With HSE06 + one-dimensional multiphonon theory, we obtain for tin substituting for hafnium in monoclinic HfO2 (space group P2_1/c) (net spin 1 μB at charge -1 and 0 μB at charge -2) (remark: one charge is never the lowest (negative U); such values missed their lab check badly, and real capture can be far faster) a direct multiphonon capture cross-section at 300 K (electron capture at charge -1) of 1.6e-16 cm², a direct multiphonon capture cross-section at 150 K (electron capture at charge -1) of 3.7e-17 cm², a direct multiphonon capture cross-section at 450 K (electron capture at charge -1) of 3e-16 cm², a direct multiphonon capture coefficient at 300 K (electron capture at charge -1) of 1.5e-09 cm³/s and an activation energy of the capture cross-section near 300 K (electron capture at charge -1) of 0.05 eV. Calculations on osmium substituting for zirconium in m-O2Zr (net spin 3 μB at charge +1 and 2 μB at charge 0) with HSE06 + one-dimensional multiphonon theory (remark: the host also self-traps holes; other routes probably dominate; such values missed their lab check badly, and real capture can be far faster) yield a direct multiphonon capture cross-section at 300 K (hole capture at charge 0) of 3.8e-24 cm², a direct multiphonon capture cross-section at 450 K (hole capture at charge 0) of 3.1e-23 cm², a direct multiphonon capture coefficient at 300 K (hole capture at charge 0) of 2.4e-17 cm³/s and an activation energy of the capture cross-section near 300 K (hole capture at charge 0) of 0.10 eV. Calculations on carbon on a lattice site adjacent to the hydrogen interstitial in α-Ge (net spin 1 μB at charge 0 and 0 μB at charge -1, in a metastable form at charge -1) with HSE06 + one-dimensional multiphonon theory (remark: such values missed their lab check badly, and real capture can be far faster) yield a direct multiphonon capture cross-section at 300 K (electron capture at charge 0) of 4.9e-14 cm², a direct multiphonon capture cross-section at 150 K (electron capture at charge 0) of 9.6e-14 cm², a direct multiphonon capture cross-section at 450 K (electron capture at charge 0) of 3.3e-14 cm², a direct multiphonon capture coefficient at 300 K (electron capture at charge 0) of 1.2e-06 cm³/s and an activation energy of the capture cross-section near 300 K (electron capture at charge 0) of -0.03 eV. Calculations on the germanium interstitial in diamond cubic Si (net spin 1 μB at charge +1 and 0 μB at charge 0, in a metastable form at charge 0) with DD-r2SCAN + one-dimensional multiphonon theory with HSE06 coupling (remark: one charge is never the lowest (negative U); the carrier changes its orbital on the way; one vibration describes it poorly; from an extrapolated curve; near or past the s-wave limit, so it only shows fast capture; such values missed their lab check badly, and real capture can be far faster) yield a direct multiphonon capture cross-section at 300 K (electron capture at charge +1) of 3.2e-13 cm². Calculations on manganese substituting for gallium adjacent to a gallium vacancy defect in α-GaN (net spin 1 μB at charge +2 and 2 μB at charge +1) with DD-r2SCAN + one-dimensional multiphonon theory with HSE06 coupling (remark: the spin is unsure; may be a broken-symmetry spin state; such values missed their lab check badly, and real capture can be far faster) yield a direct multiphonon capture cross-section at 300 K (hole capture at charge +1) of 1.9e-17 cm². Calculations on Cu on Si's site in 4H-SiC (space group P63mc) (on the hexagonal site of Si, net spin 1 μB at charge -2 and 0 μB at charge -3) with HSE06 + one-dimensional multiphonon theory (remark: such values missed their lab check badly, and real capture can be far faster) yield a direct multiphonon capture cross-section at 300 K (electron capture at charge -2) of 1.7e-19 cm², a direct multiphonon capture cross-section at 150 K (electron capture at charge -2) of 1.5e-20 cm², a direct multiphonon capture cross-section at 450 K (electron capture at charge -2) of 5.1e-19 cm², a direct multiphonon capture coefficient at 300 K (electron capture at charge -2) of 3.3e-12 cm³/s and an activation energy of the capture cross-section near 300 K (electron capture at charge -2) of 0.08 eV. Calculations on sulfur substituting for oxygen in GaInO4Zn (space group P2/m) (with its cations ordered, on the O site with 2 Ga + 2 Zn neighbours at a mean 2.03 Å, net spin 1 μB at charge +1 and 0 μB at charge 0, in a metastable form at charge 0) with HSE06 + one-dimensional multiphonon theory (remark: one charge is never the lowest (negative U); such values missed their lab check badly, and real capture can be far faster) yield a direct multiphonon capture cross-section at 300 K (hole capture at charge 0) of 3e-15 cm², a direct multiphonon capture cross-section at 150 K (hole capture at charge 0) of 3.9e-15 cm², a direct multiphonon capture cross-section at 450 K (hole capture at charge 0) of 2.6e-15 cm², a direct multiphonon capture coefficient at 300 K (hole capture at charge 0) of 2.4e-08 cm³/s and an activation energy of the capture cross-section near 300 K (hole capture at charge 0) of -0.01 eV. With r2SCAN + one-dimensional multiphonon theory with HSE06 coupling, we obtain for tin substituting for silicon in β-N4Si3 (net spin 1 μB at charge -1 and 0 μB at charge -2) (remark: one charge is never the lowest (negative U); it has rearranged away from the named sites; one vibration describes it poorly; depends on where the coupling is taken; such values missed their lab check badly, and real capture can be far faster) a direct multiphonon capture cross-section at 300 K (electron capture at charge -1) of 3.5e-18 cm². Calculations on osmium substituting for aluminum in sapphire (Al2O3) (net spin 2 μB at charge +3 and 3 μB at charge +2) with HSE06 + one-dimensional multiphonon theory (remark: the repulsion is overstated; such values missed their lab check badly, and real capture can be far faster) yield a direct multiphonon capture cross-section at 300 K (hole capture at charge +2) of 3e-23 cm², a direct multiphonon capture cross-section at 450 K (hole capture at charge +2) of 4.6e-22 cm², a direct multiphonon capture coefficient at 300 K (hole capture at charge +2) of 2.4e-16 cm³/s and an activation energy of the capture cross-section near 300 K (hole capture at charge +2) of 0.18 eV. With HSE06 + one-dimensional multiphonon theory, we obtain for arsenic substituting for oxygen in monoclinic Ga2O3 (on the O site with 3 Ga neighbours at a mean 1.91 Å, net spin 1 μB at charge 0 and 0 μB at charge -1) (remark: one charge is never the lowest (negative U); such values missed their lab check badly, and real capture can be far faster) a direct multiphonon capture cross-section at 300 K (electron capture at charge 0) of 2.1e-15 cm², a direct multiphonon capture cross-section at 150 K (electron capture at charge 0) of 2.8e-15 cm², a direct multiphonon capture cross-section at 450 K (electron capture at charge 0) of 1.7e-15 cm², a direct multiphonon capture coefficient at 300 K (electron capture at charge 0) of 4.7e-08 cm³/s and an activation energy of the capture cross-section near 300 K (electron capture at charge 0) of -0.01 eV. Calculations on copper substituting for indium in bixbyite In2O3 (on the In site with 6 O neighbours at a mean 2.19 Å, net spin 2 μB at charge 0 and 1 μB at charge -1, in a metastable form at charge 0) with HISS + one-dimensional multiphonon theory with HSE06 coupling (remark: the host also self-traps holes; from an extrapolated curve; other routes probably dominate; near or past the s-wave limit, so it only shows fast capture; such values missed their lab check badly, and real capture can be far faster) yield a direct multiphonon capture cross-section at 300 K (hole capture at charge -1) of 2e-14 cm². With r2SCAN + one-dimensional multiphonon theory with HSE06 coupling, we obtain for a germanium vacancy defect adjacent to the fluorine interstitial in zinc-blende GeSi (an ordered alloy, net spin 0 μB at charge +1 and 1 μB at charge 0) (remark: the same atoms are lower as another defect; one charge is never the lowest (negative U); one charge would lose its carrier to a band; such values missed their lab check badly, and real capture can be far faster) a direct multiphonon capture cross-section at 300 K (hole capture at charge 0) of 1.8e-15 cm².